Computed values

calcium beryllium germanide CaBeGe in P63/mmc, hexagonal | r²SCAN | atomic volume 19.4 A^3/atom